First-principles data

monoclinic ZrO$_{2}$, defect pair of a Ta-on-Zr substitution and a H interstitial defect, most stable geometry for each charge state
functional: HSE06
remark: the supercell may bias an open shell's anisotropy; not checked against measurements
change in formation energy per unit tensile biaxial strain in the (001) plane for charge state -1 with the Fermi level at the valence band maximum: -94 meV/%
formation energy change per unit tensile strain under [100] uniaxial stress, q = -1, E$_{F}$ at the valence band maximum: -52 meV/%

bixbyite In$_{2}$O$_{3}$ [#206], defect pair of a Mo-on-In substitution and the O self-interstitial, most stable geometry for each charge state
functional: HSE06
remark: not checked against measurements
biaxial strain coefficient of the defect formation energy ((001) plane, tensile positive), lowest value over all orientations, charge state +3, Fermi energy at the valence-band edge: -103 meV/%
max. slope of formation energy vs. (001) biaxial tensile strain across orientational variants of the defect, q = +3, E$_{F}$ = VBM: -40 meV/%
strain sensitivity of the defect formation energy under [110] uniaxial tensile stress, signed minimum over orientations (q = +3, Fermi level at VBM): -63 meV/%
upper limit over orientations of the formation energy vs. tensile strain slope, uniaxial stress along [110], charge +3, Fermi energy at the valence band edge: -1 meV/%

m-HfO$_{2}$, defect pair of a Lu-on-Hf substitution and a vacant O site, most stable geometry for each charge state
functional: DD-r2SCAN
remark: the supercell may bias an open shell's anisotropy; not checked against measurements
slope of the defect formation energy versus biaxial strain in the (001) plane (tensile positive) for charge state 0: -34 meV/%
formation energy change per unit tensile strain under [100] uniaxial stress, defect charge 0: -26 meV/%

argutite (GeO$_{2}$), vanadium-on-Ge substitution, most stable geometry for each charge state
functional: HSE06
remark: the supercell may bias an open shell's anisotropy; not checked against measurements
slope of the defect formation energy versus biaxial strain in the (001) plane (tensile positive) for charge state 0: 1 meV/%
formation energy change per unit tensile strain under [100] uniaxial stress, defect charge 0: 0 meV/%